We ran r²SCAN+rVV10 on Ir6GaAl5 (Cmmm) and found that its mean density of states in a window of roughly ±0.4 eV centred on E_F is 0.330 states/eV per atom.
When Pt2NiAgAl8 (P2/m) is calculated with r2SCAN, the mean density of states in a window of roughly ±0.4 eV centred on E_F is 0.317 states/eV per atom.
We ran r2SCAN on U3O8 (P-31m) (remark: doubtful) and found that its mean density of states in a window of roughly ±0.4 eV centred on E_F is 0.501 states/eV per atom and its spin polarization P close to the Fermi level is 87.09 %.
When VGe2 (Pnma) is calculated with optB86b-vdW, the mean density of states in a window of roughly ±0.4 eV centred on E_F is 0.724 states/eV per atom.
We ran PBEsol on Mn12Si5 (R32) and found that its mean density of states in a window of roughly ±0.4 eV centred on E_F is 1.019 states/eV per atom, its spin polarization P close to the Fermi level is 6.17 % and its largest on-site spin moment is 1.707 Bohr magnetons.
We ran r2SCAN on In3Al3P5Sb (P3m1) (-1.5% biaxial strain in the (10-10) plane) and found that its mean density of states in a window of roughly ±0.4 eV centred on E_F is 0.065 states/eV per atom, its strain-induced change in total energy is 4.739 meV atom⁻¹ and its average in-plane normal stress (+ tensile, − compressive) is -2.107 GPa.
When Ta2TiWCo8 (P-4m2) (at 8 GPa) is calculated with LDA, the mean density of states in a window of roughly ±0.4 eV centred on E_F is 1.540 states/eV per atom and the largest on-site spin moment is 0.000 Bohr magnetons.
When Y4Au4SiGe3 (Cm) (+1.2% biaxial strain in the (010) plane) is calculated with HSE06, the mean density of states in a window of roughly ±0.4 eV centred on E_F is 0.329 states/eV per atom, the strain-induced change in total energy is 2.950 meV atom⁻¹ and the average in-plane normal stress (+ tensile, − compressive) is 1.837 GPa.
When Fe3CoPd2Ni6 (P4mm) (+1.5% biaxial strain in the (110) plane) is calculated with PBEsol, the mean density of states in a window of roughly ±0.4 eV centred on E_F is 0.856 states/eV per atom, the spin polarization P close to the Fermi level is -57.35 %, the largest on-site spin moment is 3.001 Bohr magnetons, the strain-induced change in total energy is 6.864 meV atom⁻¹ and the average in-plane normal stress (+ tensile, − compressive) is 6.253 GPa.
When Cu2Cr3TaS8 (R-3m) is calculated with LDA (remark: not the ground state), the mean density of states in a window of roughly ±0.4 eV centred on E_F is 0.360 states/eV per atom, the spin polarization P close to the Fermi level is 36.51 % and the largest on-site spin moment is 2.752 Bohr magnetons.
When Nb4Pd4Si3Ge (Pm) (-2.4% uniaxial strain along [010]) is calculated with PBEsol, the mean density of states in a window of roughly ±0.4 eV centred on E_F is 0.560 states/eV per atom, the strain-induced change in total energy is 3.561 meV atom⁻¹ and the σ (uniaxial, tension positive) is -3.165 GPa.
We ran LDA (VWN) on Ba3FeSn2O9 (P-3m1) and found that its mean density of states in a window of roughly ±0.4 eV centred on E_F is 0.185 states/eV per atom, its spin polarization P close to the Fermi level is 3.94 % and its largest on-site spin moment is 3.112 Bohr magnetons.
We ran rVV10 on C12H8N2Te4 (P-1) (+2% biaxial strain in the (001) plane, other dimensions held) and found that its mean density of states in a window of roughly ±0.4 eV centred on E_F is 0.113 states/eV per atom, its strain-induced change in total energy is 1.599 meV atom⁻¹ and its average in-plane normal stress (+ tensile, − compressive) is 0.813 GPa.
When Ga2Al4N3As3 (Cm) (+1% uniaxial strain along [010]) is calculated with r2SCAN, the mean density of states in a window of roughly ±0.4 eV centred on E_F is 0.067 states/eV per atom, the strain-induced change in total energy is 0.597 meV atom⁻¹ and the σ (uniaxial, tension positive) is 1.278 GPa.
We ran HSE03+SOC on Au2CuPd7Sn2 (Cm) and found that its mean density of states in a window of roughly ±0.4 eV centred on E_F is 0.332 states/eV per atom.
We ran PBEsol on Co2Ni3Pt5Cu6 (P1) (P1 order with 59% unlike pairs) and found that its mean density of states in a window of roughly ±0.4 eV centred on E_F is 1.016 states/eV per atom, its spin polarization P close to the Fermi level is -37.90 % and its largest on-site spin moment is 1.747 Bohr magnetons.